Computed values

Crystal; Symmetry; Functional; Formation energy [eV/atom]
Be4Si2O7(OH)2; Cmc21; MS2; -2.5
RbPb2Br5; I4/mcm; revPBE+D3; -1.2